r²SCAN run on low-density amorphous structure of InGaZnO4 at 4.75 grams per cubic centimetre, O atom (of a hydroxyl; neighbours Ga at 1.96 Å (which has 4 O), In at 2.20 Å (6 O), In at 2.49 Å (6 O); H at 0.982 Å; 0.98 Å from the defect) at interstitial H (charge +1; as a hydroxyl; nearest metals Zn at 2.4 Å, Ga at 2.5 Å, Ga at 2.6 Å, In at 2.8 Å and In at 3.0 Å) (remark: not checked against measurements; a learned potential made the glass; includes a lasting rearrangement of the glass; without the cell's charged background, about 0.2 eV higher per unit of positive charge; with the core hole its sign may differ) finished: initial-state O 1s binding-energy shift (relative to its element's mean in the defect-free film) = 1.13 eV, initial-state O 1s binding-energy shift (relative to the same atom without the defect) = 1.37 eV
r²SCAN+rVV10//rev-vdW-DF2 run on gaseous TiC10H30N6Si in the saturated vapor over solid Ti2(C6H18N4Si)2(NMe2)4 (C6H18N4Si has SMILES CN(C)[Si]([N-2])(N(C)C)N(C)C), 1 formula unit per primitive cell of the P-1 molecular crystal (remark: the same calculation in rev-vdW-DF2 missed its lab check on differences between like compounds; melting and decomposition are ignored) finished: mole fraction (at the temperature where the vapor pressure is 1 Torr) = 1.2e-15